Simulation summary

[ωB97X-D3(BJ)] reactant adduct in the vapor-phase ligand-exchange step IrF6 + BH3 → IrHF5 + BH2F, on the quartet potential energy surface: d(Ir–F) for the bond broken by the reaction = 2.12 angstrom, Ir-F MBO (bond broken on reaction) = 0.27, d(B–H) for the bond broken by the reaction = 1.28 angstrom, B-H MBO (bond broken on reaction) = 0.68, r(Ir–H) for the bond made in the reaction = 3.20 angstrom, Ir-H Mayer bond order (bond formed by the reaction) = 0.00
[ωB97X-D3(BJ)] gaseous IrF2(NH2)⁻, doublet, anion of: amidodifluoroiridium: center-to-ligand Ir-F separation = 1.956 angstrom, r(Ir-N) = 1.968 angstrom, θ_F-Ir-F = 176 degrees, smallest ∠(F–Ir–N) = 90 degrees, largest F–Ir–N bond angle = 93 degrees